Simulation summary

We ran HSE06 on a Ga vacancy near the interface of Si3N4 on the polar faces of Al0.25Ga0.75N (3.9 Å into the Al0.25Ga0.75N from interface 2, the N face, (000-1), of Al0.25Ga0.75N against Si3N4, at a site bonded to 4 N) (remark: one site in one model; a metastable level; the defect moves or rebonds away from this site; this method missed its lab check; includes rebonding) and found that its vertical charge transition level above the Al0.25Ga0.75N VBM (charge +2 → +1) is 2.96 eV, its structural relaxation energy after vertical charging, q = +2 to q = +1 is 2.14 eV and its mass-weighted distortion ΔQ (+2/+1) is 11.9 amu^½ Å.